Calculated properties

Sc on GaAs(110) by DFT-r2SCAN → interface energy -2.79 J/m²